Calculated properties

ZnSnAs₂ (101)/MgBr₂ (0001) interface by r²SCAN+rVV10 with HSE06 band edges → VBO (film relative to the substrate) 2.98 eV, CBO (film relative to the substrate) -1.84 eV
CdAs₂O₆ (10-12)/Rb₂O (110) interface, coincidence cell 4 by r²SCAN+rVV10 with HSE06 band edges → VBO (film relative to the substrate) -2.96 eV, CBO (film relative to the substrate) -1.48 eV
tetragonal SrCd₂Ga₂ (I4/mmm, #139) by r2SCAN → mean atomic volume 23.4 A^3/atom
Al (100)/AuSn₄ (010) interface by r²SCAN+rVV10 → interfacial work of separation 1.26 J/m^2, d_min (film–substrate) 2.63 Å, ΔΦ (film relative to the substrate) 0.168 eV
Rb₂PtS₂ (001)/AlAs (100) interface, coincidence cell 2 by r²SCAN+rVV10 → interfacial work of separation 0.449 J/m^2, d_min (film–substrate) 3.28 Å, interfacial dipole energy -3.53 eV
YAlO₃ (110)/Be₂C (111) interface by r²SCAN+rVV10 with HSE06 band edges → VBO (film relative to the substrate) -4.97 eV, CBO (film relative to the substrate) 0.473 eV
CuInSe₂ (110)/Li₂S (110) interface by r²SCAN+rVV10 with HSE06 band edges → VBO (film relative to the substrate) 1.71 eV, CBO (film relative to the substrate) -1.87 eV
LaOBr (001)/KYS₂ (10-14) interface by r²SCAN+rVV10 with HSE06 band edges → VBO (film relative to the substrate) -1.96 eV, CBO (film relative to the substrate) -0.183 eV
cubic ScHf₆N₈ (Fm-3m, #225) by r2SCAN → ΔEf -1.93 eV atom⁻¹
Sb gate electrode on amorphous ZrO₂ by r2SCAN (remark: a learned potential made the glass; this method failed a lab check: effective work function on HfO₂) → effective work function 4.57 eV
trigonal La₂O₂Se (lanthanum oxyselenide) (P-3m1, #164) by r²SCAN+rVV10 → ΔEf -3.43 eV atom⁻¹
Au (111) contact to Ca₂V₂O₇ (001) by r²SCAN+rVV10 with HSE06 band edges (remark: this method failed a lab check: a barrier's change between two metals on one substrate) → n-type Schottky barrier 1.13 eV, p-type Schottky barrier 3.38 eV
Ag₂SiO₃ (001)/Ba₂ZnAs₂ (010) interface by r²SCAN+rVV10 → interfacial work of separation 2.02 J/m^2, d_min (film–substrate) 2.44 Å, interfacial dipole energy 1.21 eV
Fm-3m Co2MnSi(110) on P42/mnm MnO2(110) by r²SCAN+rVV10 (remark: this method failed a lab check: work of separation) → interfacial work of separation 2.96 J/m^2
Pm-3m NdZn(110) on Pm-3m Sr3BiN(110) by r²SCAN+rVV10 → d_min (film–substrate) 2.29 Å, interfacial dipole energy 2.22 eV
Fd-3m MgAl2O4(110) on Fd-3m CoAl2O4(110) by r²SCAN+rVV10 with HSE06 band edges → VBO (film relative to the substrate) -1.80 eV, CBO (film relative to the substrate) 0.386 eV
Si (111)/CuInS₂ (101) interface, coincidence cell 3 by r²SCAN+rVV10 → d_min (film–substrate) 2.19 Å
MgAl₂O₄ (110)/AlInP₂ (112) [zincblende (110)] interface by r²SCAN+rVV10 → interfacial work of separation 1.44 J/m^2, d_min (film–substrate) 1.80 Å, interfacial dipole energy -1.14 eV
Ti8N5 (P-4m2) by r2SCAN → mass density 5.02 g/cm^3, E_hull (compound itself excluded from the hull) 44 meV/atom, cohesive energy of the solid 6.31 eV atom⁻¹, total density of states (TDOS) at EF 0.49 per eV per atom
ZrOS (100)/NiO (100) interface by r²SCAN+rVV10 → interfacial work of separation 1.77 J/m^2, d_min (film–substrate) 2.06 Å, interfacial dipole energy 0.372 eV
hexagonal TiP (titanium phosphide) (P6₃/mmc, #194), (10-10) slab by r2SCAN → WF 4.42 eV
NaCdAlF6 (Pnma) by r2SCAN → total magnetic moment per atom 0.00 μ_B/atom
NiAl (110) contact to MoO₃ (100) by r²SCAN+rVV10 with HSE06 band edges (remark: this method failed a lab check: a barrier's change between two metals on one substrate) → n-type Schottky barrier 0.141 eV, p-type Schottky barrier 3.06 eV
RuSi (100)/AgScO₂ (01-12) interface by r²SCAN+rVV10 → interfacial work of separation 1.77 J/m^2, d_min (film–substrate) 1.77 Å, interfacial dipole energy 0.614 eV
KTa0.5Sb0.5O3/SrTiO3 on Sr0.5Pb0.5TiO3(001) by a dielectric-dependent hybrid + spin-orbit coupling (remark: this method failed a lab check: barrier for electrons) → CBO (second layer relative to the first layer) -1.07 eV
I4/mmm Ba4As2O(001) on Cmcm CsCuO(100) by r²SCAN+rVV10 with HSE06 band edges → VBO (film relative to the substrate) 1.31 eV, CBO (film relative to the substrate) 0.256 eV
RbTmS₂ (10-14)/tetragonal BaTiO₃ (210) interface by r²SCAN+rVV10 with HSE06 band edges (remark: 4f levels left out) → VBO (film relative to the substrate) 1.11 eV, CBO (film relative to the substrate) 1.01 eV
Y₃TaO₇ (100)/YNiSb (110) interface by r²SCAN+rVV10 → d_min (film–substrate) 2.22 Å
junction between Ge and Ge₀.₉₃₇₅Sn₀.₀₆₂₅, pseudomorphic on Ge₀.₉₃₇₅Sn₀.₀₆₂₅(001) by HSE06 + spin-orbit coupling → CBO (second layer relative to the first layer) -0.101 eV, VBO (first layer relative to the second layer) -0.0224 eV, calculated energy gap of the first layer 0.606 eV, calculated energy gap of the second layer 0.482 eV
Fm-3m Cu(100) on Pm-3m PbTiO3(100) by r²SCAN+rVV10 (remark: this method failed a lab check: work of separation) → interfacial work of separation 1.34 J/m^2
L21 Cu₂TiAl by r²SCAN+rVV10 → r2SCAN+rVV10 work of adhesion to MgO(001) 1.54 J/m^2, r2SCAN+rVV10 wetting ratio with MgO(001) 0.32
Ti (0001)/hexagonal NbN (10-10) interface, coincidence cell 2 by r²SCAN+rVV10 → interfacial work of separation 4.86 J/m^2, d_min (film–substrate) 1.89 Å, ΔΦ (film relative to the substrate) -0.932 eV